First-principles data

1. orthorhombic AgPtTa3W3 in Pmmm, biaxially strained by -1.5% in the (001) plane: r²SCAN lattice constant a 3.382 Å, lattice constant b 4.351 Å, lattice constant c 8.898 Å, density 17.72 g/cm³, mean distance to the nearest neighbour 2.755 Å, shortest distance from Pt to its first shell of neighbours 2.755 Å